First-principles data

Ga7Al3 [P-1], Sn on the Ga site (Sn_Ga) (site 4 of 4), 1 in every 28 substituted / r2SCAN (remark: doubtful: it includes the strain energy of another functional's geometry) / substitution energy: 0.46 eV
CaPtAl [P4/nmm], Na on the Ca site (Na_Ca), 1 in every 8 substituted / PET-OMat-S (machine-learned potential) / substitution energy: 1.00 eV
NbSnPtS6 [P3m1], Cr on the Pt site (Cr_Pt), 1 in every 4 substituted / r2SCAN+rVV10 (remark: doubtful: the cells may be in different spin or electronic states, so their differences needn't come from the stated change) / substitution energy: -0.61 eV
Ag2CdSnS2Se2 [Fmm2], O on the S site (O_S), 1 in every 8 substituted / PBEsol / substitution energy: -0.46 eV
hexagonal BaTiO3, Zr on the Ti site (Zr_Ti) (site 1 of 2), 1 in every 6 substituted / optB86b-vdW (remark: doubtful: it includes the strain energy of another functional's geometry) / substitution energy: -0.81 eV
wurtzite InAs, Li on the In site (Li_In), 1 in every 18 substituted / PET-OMat-S (machine-learned potential) / substitution energy: 0.71 eV
Hf3Co2Cu [P4/mmm], Cd on the Cu site (Cd_Cu), 1 in every 4 substituted / PET-OMat-S (machine-learned potential) / substitution energy: 0.85 eV
IrPdNi2Si2 [P4mm], Bi on the Si site (Bi_Si) (next to 1 Ir, 4 Ni and 4 Pd), 1 in every 8 substituted / vdW-DF3-opt1 (remark: doubtful: it includes the strain energy of another functional's geometry) / substitution energy: 2.95 eV
AgHg2InS4 [Cm], Sb on the Hg site (Sb_Hg) (site 1 of 2), 1 in every 8 substituted / TM (remark: doubtful: it includes the strain energy of another functional's geometry) / substitution energy: 0.64 eV
CdAt3 [C2], I on the At site (I_At) (site 1 of 4), 1 in every 24 substituted / MS1 (remark: doubtful: it includes the strain energy of another functional's geometry) / substitution energy: 0.04 eV
La2Ni3PtGe4 [C222], Al on the Ge site (Al_Ge) (site 1 of 3), 1 in every 12 substituted / r2SCAN / substitution energy: 0.05 eV
Ta2TiSiC4 [P3m1], Bi on the Ta site (Bi_Ta) (site 1 of 2), 1 in every 8 substituted / PBEsol / substitution energy: 4.23 eV
VCo3Si5 [I-4m2], Pt on the Co site (Pt_Co) (next to 8 Si), 1 in every 12 substituted / HSE06 / substitution energy: -1.08 eV
LuPtAs [P6_3/mmc], Al on the Pt site (Al_Pt), 1 in every 12 substituted / PBEsol / substitution energy: 1.10 eV
wurtzite MgTe, Hf on the Mg site (Hf_Mg), 1 in every 18 substituted / HSE06 / substitution energy: 2.92 eV
Ge2Sb4Se3Te5 [Cm], P on the Se site (P_Se) (next to 3 Sb), 1 in every 9 substituted / rVV10 / substitution energy: 0.84 eV
Mg3La4Y [P4/mmm], Sr substituting for Y, 1 in 4 / AM05 (remark: doubtful: it includes the strain energy of another functional's geometry) / substitution energy: 0.34 eV
HfZrZn2 [P4/mmm], Na on the Zr site (Na_Zr), 1 in every 8 substituted / PET-OMat-S+D3(BJ) (machine-learned potential) / substitution energy: 1.54 eV
NbW2C3 [P-6m2], S on the C site (S_C) (next to 6 W), 1 in every 12 substituted / PBEsol / substitution energy: -0.17 eV
RuPtNi2Si8 [P-1], Li substituting for Ni, 1 in 6 / PET-OMat-S (machine-learned potential) / substitution energy: 2.17 eV
Sn3Ge2Si2 [P1], Al on the Si site (Al_Si) (next to 3 Ge and 1 Si), 1 in every 8 substituted / r2SCAN / substitution energy: -0.26 eV
antifluorite Li2O, As on the O site (As_O), 1 in every 16 substituted / PBEsol / substitution energy: 7.79 eV
NbS2 [P-6m2], As on the S site (As_S) (site 3 of 4), 1 in every 24 substituted / r2SCAN (remark: doubtful: it includes the strain energy of another functional's geometry) / substitution energy: 2.10 eV
Zn3S2Se [P2_1], Al on the Zn site (Al_Zn) (site 2 of 3), 1 in every 12 substituted / HSE06 / substitution energy: 1.59 eV